Simulation summary

Crystal & System & Method & Remark & Transition-state energy relative to the separately adsorbed reactants [eV] \\
\hline
the reaction Rh(C2H4)2(acac)* + H* → Rh(C2H4)2* + Hacac* on Rh(100) & Hacac: acetylacetone (enol), acac: acetylacetonate & rev-vdW-DF2 & this method missed its lab check; the saddle is only one stage's, and another may be higher; DFT didn't follow the whole path & 1.21 \\
the reaction Mo(CH2CHCH2)Cp(CO)2* + O* → Mo(cyclo[CCHCHCHCH])(CH2CHCH2)(CO)2* + OH* on Mo(110) precovered with 4.6 O per nm² & 1.75 nm² cell & optB88-vdW//rev-vdW-DF2 & the same calculation in rev-vdW-DF2 missed its lab check on clean surfaces' barriers; the barrier may be too high, as the path starts above the reactants' lowest state & 2.31 \\
reaction Ir(MeCp)(cod)* + O* → Ir(cyclo[CCH2CH2CHCHCH2CH2CH])(MeCp)* + OH* on Ir(100) & cod: 1,5-cyclooctadiene & r²SCAN+rVV10//rev-vdW-DF2 & the same calculation in rev-vdW-DF2 missed its lab check; a lower path, on which other bonds change too, may exist & 0.68 \\